Calculated properties

Within r2SCAN, the C–F complex (C(i)–F(i)) in diamond cubic Si (charge -1, Cs symmetry, local vibrational mode: the highest of 3 found about its light atoms) (remark: further local modes may be missing) is found to have a ν_harm of 958 cm⁻¹, an ω_harm (64-site cell, 1 k-point) of 976 cm⁻¹ and a harmonic frequency with ¹³C substituted for ¹²C at the defect C atom of 927 cm⁻¹.
The band of the bend of CH bonded to two C (the 5th highest in wavenumber of 7 such; one mode per cell) at the reacting site after the step O-H* + SiPh(OMe)3 → O-SiPh(OMe)2* + MeOH on OH-terminated α-cristobalite SiO2(101) with 4.9 single Si-OH groups per nm² (1.6 nm² surface cell) was studied in r²SCAN+rVV10 (remark: such values missed their lab check in r2SCAN+rVV10; the product may have lower forms), where its ν̃_harm equals 940 cm⁻¹ and its harmonic freq. (deuterated, H → D) equals 770 cm⁻¹.